{"compound": "a-SiO2 (4.1 OH/nm²)", "system": "reaction MoF6 → MoF5* + F* at a full inhibitor layer of trimethoxy(propyl)silane (bound by Si(nPr)(OMe)3 + H* → SiC5H13O2* + CH4O; 2.8 per nm²), less one molecule per cell,, 1.45 nm² surface unit cell", "method": "HSE06-D3(BJ)//r²SCAN+rVV10", "remark": "not checked against measurements; an unconfirmed saddle; one patch of a glass that a learned potential made; the slab has a lower form", "TS energy relative to separated reactants [eV]": 0.45, "ΔE‡ (from the adsorbed state) [eV]": 0.98}
{"compound": "clean tungsten (110) surface", "system": "reaction Ru(EtCp)2 → C14H17Ru* + H* (by C-H scission; Ru(EtCp)2 = bis(ethylcyclopentadienyl)ruthenium) at a full inhibitor layer of pyridine (bound by pyridine → C5H4N* + ½ H2; 4.7 per nm²), less one molecule per cell,, 1.48 nm² surface unit cell", "method": "r²SCAN+rVV10", "remark": "not checked against measurements; the inhibitors move aside, over an unknown barrier", "TS energy relative to separated reactants [eV]": 0.09, "ΔE‡ (from the adsorbed state) [eV]": 1.39, "TS energy on the inhibited surface relative to that on the uninhibited surface, each at its best site [eV]": 4.11, "reaction energy to the adsorbed products, relative to the separated reactants [eV]": -0.64}
{"compound": "amorphous WO3 slab with a surface OH density of 4.1 per nm², modeling the native oxide on tungsten", "system": "reaction O-H* + HfCl4 → O-HfCl3* + HCl at a full inhibitor layer of (dimethylamino)trimethylsilane (bound by SiMe3(NMe2) + H* → SiC3H9* + C2H7N; 2.7 per nm²), 1.46 nm² surface unit cell", "method": "r²SCAN+rVV10", "remark": "not checked against measurements; from a constrained structure, not a true saddle; one patch of a glass that a learned potential made; the true top may be higher", "TS energy relative to separated reactants [eV]": 1.25, "ΔE‡ (from the adsorbed state) [eV]": 1.66, "TS energy on the inhibited surface relative to that on the uninhibited surface, each at its best site [eV]": 2.07}
{"compound": "a-HfO2 (6.7 OH/nm²)", "system": "reaction O-[C4H12NSi]* + Hf(MeCp)2Me2 → O-Hf(MeCp)2Me* + [C4H12NSi]Me (Hf(MeCp)2Me2 = dimethylbis(methylcyclopentadienyl)hafnium) at a full inhibitor layer of bis(dimethylamino)dimethylsilane (bound by SiMe2(NMe2)2 + H* → SiC4H12N* + C2H7N; 1.7 per nm²), 1.19 nm² surface unit cell", "method": "optB88-vdW//r²SCAN+rVV10", "remark": "not checked against measurements; from a constrained structure, not a true saddle; one patch of a glass that a learned potential made; other bonds change too", "TS energy relative to separated reactants [eV]": 2.85}
{"compound": "hydroxylated monoclinic ZrO2(-111), with 4.5 bridging OH per nm²", "system": "reaction O-Zr(C5H5)(NMe2)2* + O3 → O-Zr(NMe2)2(C5H5O3)* (oxidant's insertion; following O-H* + ZrCp(NMe2)3 → O-Zr(C5H5)(NMe2)2* + HNMe2; the grafted Zr is bonded to two O of the surface), 1.33 nm² cell", "method": "RPBE//r²SCAN+rVV10", "remark": "not checked against measurements; a higher saddle may lie on the way; one determinant describes ozone poorly", "transition state energy with respect to the isolated reactants [eV]": 0.43, "energy barrier of the reverse step [eV]": 0.81}
{"compound": "bare Cu(111)", "system": "reaction [C4H9S]* + Si2Cl6 → Cl* + [C4H9S]Si(SiCl3)Cl2 at a full inhibitor layer of butanethiol (bound by BuSH → C4H9S* + ½ H2; 6.1 per nm²), 1.48 nm² cell", "method": "r²SCAN+rVV10", "remark": "not checked against measurements; a surface atom is drawn up, over an unknown barrier; an inhibitor lifts off the surface, over an unknown barrier; from a constrained structure, not a true saddle", "TS energy relative to separated reactants [eV]": 3.01, "ΔE‡ (from the adsorbed state) [eV]": 3.32}
{"compound": "a-Al2O3 (7.2 OH/nm²)", "system": "reaction [C2H5O]* + MoO2Cl2 → Cl* + [C2H5O]MoO2Cl at a full inhibitor layer of ethanol (bound by EtOH + OH* → C2H5O* + H2O; 5.4 per nm²), 1.11 nm² surface unit cell", "method": "r²SCAN+rVV10", "remark": "not checked against measurements; an unconfirmed saddle; one patch of a glass that a learned potential made; the slab has a lower form", "TS energy relative to separated reactants [eV]": -0.50, "ΔE‡ (from the adsorbed state) [eV]": 0.40}
{"compound": "clean cobalt (0001) surface", "system": "reaction Mo(C6H6)2 → C12H11Mo* + H* (by C-H scission), 0.84 nm² surface unit cell", "method": "RPBE//r²SCAN+rVV10", "remark": "r2SCAN+rVV10 missed its lab check on barriers; a higher saddle may lie on the way; a structure isn't fully relaxed; crowded by its periodic images", "TS energy relative to separated reactants [eV]": 1.68}
{"compound": "amorphous Si3N4 with 4.3 NH2 and 4.3 NH per nm²", "system": "reaction N-H* + Ru(tmm)(CO)3 → N-Ru(CO)3(tmm·H)* (Ru(tmm)(CO)3 = tricarbonyl(trimethylenemethane)ruthenium) at a full inhibitor layer of butylamine (bound by BuNH2 → C4H11N*; 1.7 per nm²), 1.16 nm² cell", "method": "r²SCAN+rVV10", "remark": "not checked against measurements; a higher saddle may lie on the way; an unconfirmed saddle; its edge-sharing tetrahedra may be unusually reactive; one patch of a glass that a learned potential made; the slab has a lower form", "TS energy relative to separated reactants [eV]": 0.50, "ΔE‡ (from the adsorbed state) [eV]": 1.28, "TS energy on the inhibited surface relative to that on the uninhibited surface, each at its best site [eV]": 0.12}
{"compound": "clean ruthenium (0001) surface", "system": "reaction HfCl4 → HfCl3* + Cl* at a full inhibitor layer of ethanol (bound by EtOH → C2H5O* + ½ H2; 5.7 per nm²), less one molecule per cell,, 1.57 nm² surface unit cell", "method": "rev-vdW-DF2//r²SCAN+rVV10", "remark": "not checked against measurements; a higher saddle may lie on the way; an unconfirmed saddle; the inhibitors move aside, over an unknown barrier", "TS energy relative to separated reactants [eV]": -2.28, "TS energy on the inhibited surface relative to that on the uninhibited surface, each at its best site [eV]": 0.05}
{"compound": "amorphous MoO3 slab with a surface OH density of 4.1 per nm², modeling the native oxide on molybdenum", "system": "reaction O-H* + Ru(tmm)(CO)3 → O-Ru(CO)3(tmm·H)* (Ru(tmm)(CO)3 = tricarbonyl(trimethylenemethane)ruthenium), 1.46 nm² surface unit cell", "method": "ωB97M-V//r²SCAN+rVV10", "remark": "r2SCAN+rVV10 missed its lab check on barriers; one patch of a glass that a learned potential made", "TS energy relative to separated reactants [eV]": 0.07}
{"compound": "glassy SiO_x at x = 1.75 (Si40O70 structural model)", "system": "reaction Si-Si + H2O → Si-OH + H-Si of one molecule with one Si-Si bond, at one 2.35 Å bond picked for a low product and as typical, with the attacked Si bonded to 3 O and 1 Si, and the leaving Si to 3 O and 1 Si at angles of 102°, 103° and 132° to the bond", "method": "rev-vdW-DF2 on r²SCAN+rVV10 geometries", "remark": "barely checked against measurements; the glass is a bond-switching model; other bonds change too; probably about 0.2 eV too low, to judge by coupled cluster on molecules", "E(TS) − E(free molecule) − E(empty glass) [eV]": 1.82, "transition-state energy above the molecule's lowest state beside the bond [eV]": 2.36}